First-principles data

Mg₇Sn (space group No. 225) by r²SCAN+D3(BJ)+SOC => ΔE_f -0.04 eV per atom